## hexagonal Hf₄GaSnN₂(11-20) surface (P-6m2, #187), 6.4 Å film
HSE12s results
work function: 3.64 eV

## YNi₂Cu₄, thin film exposing the (101) face, about 8 Å thick (on the ordered crystal's own axes), with Au for the outermost Cu
MS-PBEl results
electronic density of states near the Fermi level (within about 0.2 eV): 0.629 states/eV per atom

## monoclinic W₃GaAl₃Ge₂ (C2, #5), In_Al center (next to 3 Ga, 2 Ge and 5 W), 1 in 9
r2SCAN+SOC results
electronic density of states near the Fermi level (within about 0.4 eV): 0.319 states/eV per atom

## Pt4NiGa (Cmmm)
OFR2 results
electronic density of states near the Fermi level (within about 0.2 eV): 0.743 states/eV per atom
DOS spin polarization near EF: -24.97 %
largest atomic spin magnetic moment: 0.709 μ_B

## cubic Pd₆Ag₂B(111) surface (Fm-3m, #225), 4.6 Å film
r2SCAN+SOC results
remark: doubtful
electronic density of states near the Fermi level (within about 0.2 eV): 0.475 states/eV per atom

## monoclinic MgYAg₆ (C2/m, #12), Pb_Ag center (next to 8 Ag, 3 Mg and 1 Y), 16.7% Pb
r2SCAN results
electronic density of states near the Fermi level (within about 0.4 eV): 0.337 states/eV per atom

## monoclinic Ag₅Cu(010) surface (Cm, #8), 7.1 Å film
r2SCAN results
remark: doubtful
electronic density of states near the Fermi level (within about 0.2 eV): 0.275 states/eV per atom

## LaPdBi2, (101) film, about 8 Å thick (on the ordered crystal's own axes)
HSE06 results
work function: 4.24 eV

## monoclinic ordered BeSiAs₀.₅P₁.₅ (C2, #5)
GAM results
directionally averaged hole effective mass (harmonic mean): 0.320 mₑ
G_Hill: 71.62 GPa
polycrystalline Young's modulus (Hill): 169.2 GPa
max. Γ phonon freq. (computed cell): 568.9 cm^-1
ΔE_mix vs. I-42d BeSiP₂ and I-42d BeSiAs₂: 7.552 meV per atom
Poisson's ratio (Hill): 0.181

## NiTa₂S₆, V_Ta⁰ center in a sheet, 27-atom cell, from the pure elements
PBEsol results
E_form: 6.31 eV

## hexagonal YNiZn₄ (P-6m2, #187)
HSE06 results
ΔEf: -0.36 eV per atom

## trigonal ZrTa₅Al₂C₄ (P-3m1, #164), Nb_Ta center (site 3 of 3), 1 in 20
HSE06 results
ΔE_sub: 0.11 eV

## Cs2Ni3Te4 (Fmmm)
PBEsol results
B0: 19 GPa

## orthorhombic Zr₂ScPt₃Zn₃ (Amm2, #38)
PBEsol results
ΔEf: -0.85 eV per atom

## monoclinic CaNb₃O₈ (Cm, #8), Nbᵢ⁰ center, 36-atom cell, from the pure elements
r2SCAN results
E_form: 1.65 eV

## SnCd3Se4 (I-42m)
PBEsol results
mean atomic volume: 30.1 Å³/atom

## Nb5GaSb2 (C2/c)
r2SCAN results
electronic density of states near the Fermi level (within about 0.4 eV): 0.536 states/eV per atom

## trigonal Rb₂RhF₆ (P-3m1, #164)
r2SCAN+D3(BJ) results
largest atomic spin magnetic moment: 0.650 μ_B

## orthorhombic ordered In₀.₈₇₅Al₀.₁₂₅Sb (Amm2, #38), Al_In⁰ center (site 2 of 4), 32-atom cell
r2SCAN results
calculated widest band gap in the vicinity of the Fermi level: 0.314 eV
calculated electronic gap between occupied and empty levels: 0.314 eV

## TlCoB2O6 (R-3), Ni substituting for Co, 1 in 4
r2SCAN results
remark: doubtful: the cells may be in different spin or electronic states, so their differences needn't come from the stated change
lattice constant a: 4.768 angstrom
c: 15.24 angstrom
ΔV_atom/V_atom: 4.740 %

## monoclinic Zn₃BPO₇ (Cm, #8)
HSE06 results
calculated widest band gap in the vicinity of the Fermi level: 5.245 eV
calculated electronic gap between occupied and empty levels: 5.245 eV

## α-SnSe (Pnma), sheet, 1 layer
HSE06 results
calculated Eg^dir: 1.730 eV
observed: bulk SnSe (orthorhombic, Pnma): smallest direct gap = 1.2 eV (300 K)

## monoclinic CsAlSe₂(001) surface (C2/c, #15), 11.1 Å film
rSCAN results
remark: doubtful: it includes the strain energy of another functional's geometry
specific surface energy: 0.43 J/m^2

## tetragonal Pd₂CuAl(100) surface (I4/mmm, #139), 6.0 Å film
MS0 results
calculated electronic band gap: 0.00 eV

## BiSb5SeTe8 (Cm), sheet, 1 layer
rVV10 results
directionally averaged hole effective mass (harmonic mean): 0.562 mₑ

## cubic TiFe₂Rh(110) surface (F-43m, #216), 8.3 Å film
WC results
remark: doubtful
net magnetization: 1.11 μB per atom

## hexagonal Gd₂O₃ (P-3m1, #164), Hf_Gd center, 1 in 12
PBEsol+SOC results
remark: doubtful
total spin moment per cell: 75.49 μ_B
largest atomic spin magnetic moment: 6.686 μ_B
max. abs. orbital moment on a single atom: 0.224 μ_B

## rhombohedral Sc₈SiAs₃Te₄ (R-3m, #166), Si_Te⁰ center (site 2 of 2), 32-atom cell
v2-sregTM results
electronic density of states near the Fermi level (within about 0.4 eV): 0.336 states/eV per atom

## orthorhombic ScFe₁₂ (Immm, #71), V_Fe⁰ center (site 2 of 3), 26-atom cell
r2SCAN+rVV10 results
electronic density of states near the Fermi level (within about 0.4 eV): 0.666 states/eV per atom
DOS spin polarization near EF: -51.80 %
total spin moment per cell: 58.99 μ_B
largest atomic spin magnetic moment: 3.226 μ_B

## hexagonal-diamond Ge (P6₃/mmc, #194), B_Ge center, 1 in 48
HSE06 results
remark: doubtful
ΔE_sub: 1.06 eV

## monoclinic Pb₆CdSnS₈ (P2/m, #10), V_S⁰ center (next to 5 Pb and 1 Sn), 32-atom cell
M06-2X results
calculated widest band gap in the vicinity of the Fermi level: 2.583 eV
calculated electronic gap between occupied and empty levels: 2.583 eV

## tetragonal Cs₂SCl₄Br₂ (I4/mmm, #139), Se_Br center, 1 in 8
r2SCANh results
total spin moment per cell: 1 μ_B
largest atomic spin magnetic moment: 0.486 μ_B